DFT results

We ran r²SCAN on CaLa2Pd3 [P4/mmm] and found that its elastic constant (C11) is 103 GPa, its elastic constant (C12) is 47.8 GPa, its elastic constant (C13) is 43.1 GPa, its elastic constant (C33) is 98.2 GPa, its elastic constant (C44) is 15.5 GPa and its elastic constant (C66) is 16.4 GPa.
When monoclinic Ca5MnBr12 [No. 12] is calculated with r2SCAN+U+rVV10, the mean Bader charge (Ca) is 1.56 e, the mean Bader charge (Mn) is 1.36 e and the mean Bader charge (Br) is -0.76 e.
We ran r²SCAN on tetragonal SrMg2Cd4 [No. 139] and found that its mean Bader basin volume (Sr) is 20.3 Å³, its mean Bader basin volume (Mg) is 8.3 Å³ and its mean Bader basin volume (Cd) is 32.6 Å³.
We ran r²SCAN on tetragonal Hf2Ru5SiB2 [No. 127] and found that its field gradient Vzz (B) is 0.06 ×10²¹ V/m², its field gradient's asymmetry (B) is 0.79, its quadrupole coupling size (B) is 0.054 MHz and its highest NQR line (B) is 0.030 MHz.